| formula | space group | case | method | remark | log₁₀ solubility of I (I/host atomic ratio) at 100 °C | log₁₀ solubility of I (I/host atomic ratio) at 400 °C | log₁₀ solubility of I (I/host atomic ratio) at 800 °C |
|---|---|---|---|---|---|---|---|
| IrSi | Pnma | I interstitial, host Si forced off its site and replaced there by I, exposed to 1 bar I2 gas, compound formation suppressed | r2SCAN+rVV10 on rescaled r2SCAN geometries | not checked against measurements; the lowest interstitial has a host atom off its site, which may take a high barrier to reach; the small cell strains the interstitial, raising its energy | -82.3 | -47.8 | -31.7 |
| TiC | Fm-3m | interstitial I, I takes a site of C and pushes that atom out, under 1 bar each of HI and H2, if no compound forms | r2SCAN+rVV10 on rescaled r2SCAN geometries | not checked against measurements; the small cell strains the interstitial, raising its energy | -136.5 | -77.9 | -50.6 |